DFT results

compound; space group; system; theory; remark; surface formation energy [J/m2]
HfZrO4; Pc; (010) surface, 5.0 Å film; SevenNet-l3i5 (machine-learned potential); -; 1.44
scandium aluminum nitride (ScAlN2); P3m1; (11-20) facet, 6.7 Å slab; WC; doubtful: it includes the strain energy of another functional's geometry; 1.70
indium(I) chloride (InCl); Cmcm; (001) facet, 6.8 Å slab; PBE; -; 0.12
15R-zinc sulphide; -; (11-20) facet, 3.8 Å slab; PET-OMAD-S+D3(BJ) (machine-learned potential); -; 0.67
hafnium tantalum carbide (HfTaC2); R-3m; (11-20) facet, 9.6 Å slab; PBEsol; -; 3.81
intermetallic Fe3Sn; P6_3/mmc; (0001) facet, 6.4 Å slab; PBEsol; -; 1.67
intermetallic Au2CuSn3; P-3m1; (10-10) facet, 11.1 Å slab; PET-OMAD-S (machine-learned potential); -; 0.72
cadmium mercury sulfide (CdHgS2); Pca2_1; (100) facet, 7.2 Å slab; PBEsol; -; 0.27
Sn2SeTe; R-3m; (11-20) facet, 6.5 Å slab; PBE; doubtful: it includes the strain energy of another functional's geometry; 0.38
tantalum niobium nitride (TaNb3N4); Imm2; (100) facet, 4.4 Å slab; PET-MAD-S 1.6 (machine-learned potential); -; 3.28
WC-type molybdenum mononitride; -; (11-20) facet, 4.3 Å slab; LDA; doubtful: it includes the strain energy of another functional's geometry; 2.55
intermetallic TaNbBi2; Imm2; (010) facet, 3.9 Å slab; LDA; doubtful: it includes the strain energy of another functional's geometry; 1.13
NiAs-type CuSn; -; (10-10) facet, 10.7 Å slab; PBEsol; -; 0.97
magnesium zinc telluride (MgZn2Te3); Imm2; (100) facet, 10.9 Å slab; PET-OMAD-S (machine-learned potential); -; 0.32
niobium tungsten molybdenum silicide (NbW2MoSi8); Cmmm; (010) facet, 4.0 Å slab; r2SCAN; doubtful: it includes the strain energy of another functional's geometry; 2.42
KCrS2; R-3m; (11-20) surface, 5.4 Å film; PBEsol; -; 0.60